First-principles data

- trigonal yttrium fluoride YF3 in #165: hybrid DFT (HSE06) calculated E_g^dir 10.09 eV